Simulation summary

With r²SCAN, we obtain for TaIrSi (Pnma) a shear modulus G of 139 GPa and a Young's modulus of 358 GPa.
Calculations on SrCoN (P4₂/mmc) with r2SCAN linear response, mean field yield a Néel temperature in the mean-field approximation (linear response) of 1220 K.
Calculations on NaTlSeS2 (Cmc21) with r2SCAN+rVV10 yield a density ρ of 5.04 g/cm^3, an energy above the convex hull of competing phases of 52 meV per atom and a cohesive energy (E_coh) of 2.99 eV per atom.
Calculations on Tl₉LaTe₆ (I4/m) with HSE06 yield a theoretical direct band gap of 1.11 eV.
With G0W0 from r2SCAN, we obtain for PdCl₃ (C2) (start: r²SCAN) a lowest direct QP gap from one-shot GW starting from r2SCAN of 0.81 eV and an energy difference between the lowest direct and fundamental quasiparticle gaps (G₀W₀, r²SCAN starting point) of 0.03 eV.
With r2SCAN+rVV10, we obtain for Ca₇SiSb₂O₂ (I4/mmm) a magnetic moment of 0.00 μB/atom.
With r²SCAN, we obtain for Ba₂TaAg₃P₄ (P4₂/nnm) a density ρ of 6.42 g/cm^3, an energy above the convex hull of competing phases of 15 meV per atom, a cohesive energy (E_coh) of 4.17 eV per atom and a DOS at the Fermi level of 0.01 per eV per atom.
Calculations on KTiSe₂ (R-3m) with PBEsol yield a density ρ of 4.43 g/cm^3 and a DOS at the Fermi level of 0.47 per eV per atom.